Crystal & Symmetry & Method & Remark & Conduction-band effective mass [m_e] \\
\hline
LaYBr6 & P-6 & DFT (PBEsol) & doubtful & 1.47 \\